Simulation summary

According to r2SCAN+rVV10, a surface Mo atom (bonded to 10 Mo, and to O and C of the adsorbate; level with the adsorbate-free surface's top heavy atom; one of 3 alike) beside intact adsorbed tricarbonyl(1,3-cyclohexadiene)ruthenium on adsorbate-free Mo(110) (coverage 0.89 per nm²) has a smallest bonded Mo–Mo distance of 2.65 Å, a maximum Mo–Mo bond length of 3.21 Å, a Mo(surface)-O(adsorbate) bond distance of 2.16 Å and a Mo(surface)-C(adsorbate) bond distance of 2.21 Å.